Calculated properties

Compound & Space group & Case & Method & Remark & Result \\
\hline
α-Al2O3 & - & pair made of a substitutional carbon impurity at the oxygen site and a substitutional silicon impurity at the aluminum site, most favourable atomic arrangement for each defect charge & DD-r²SCAN & the supercell may bias an open shell's anisotropy; not checked against measurements & lowest eigenvalue of the elastic dipole tensor in charge state +1, with the Fermi level at the VBM (positive for lattice expansion) -2.2 eV; intermediate principal value of the elastic dipole tensor (positive = expansive) for charge state +1, Fermi level at the VBM 1.4 eV; highest elastic dipole principal value for the defect with charge +1, Fermi level at the top of the valence band (expansion positive) 13.0 eV \\
monoclinic HfO2 & P2_1/c & pair made of a substitutional scandium impurity at the hafnium site and a substitutional tungsten impurity at the hafnium site, most favourable atomic arrangement for each defect charge & HSE & the supercell may bias an open shell's anisotropy; not checked against measurements & lowest eigenvalue of the elastic dipole tensor in charge state -1, with the Fermi level at the VBM (positive for lattice expansion) -6.4 eV; intermediate principal value of the elastic dipole tensor (positive = expansive) for charge state -1, Fermi level at the VBM -4.8 eV; highest elastic dipole principal value for the defect with charge -1, Fermi level at the top of the valence band (expansion positive) -0.1 eV \\